First-principles data

Crystal	System	Functional	Remark	Stable charge state across the a-InGaZnO4 band gap [e]
V_O + Cl near the interface of a-SiO2 on a-InGaZnO4 (model 2)	in the amorphous SiO2, 1.7 Å away from interface 1	HISS	one site in one model; shallow levels aren't counted; a nearby site is lower; a lower state of another sort isn't counted	1
oxygen vacancy with incorporated hydrogen near the interface between amorphous Al2O3 and the amorphous InGaZnO4 beneath it	in the amorphous InGaZnO4, 2.5 Å away from interface 2	hybrid DFT (HSE06)	one site in one model; shallow levels aren't counted; the passivant doesn't stay bonded at the defect; includes a wider rearrangement of the stack; its depth differs with its charge	3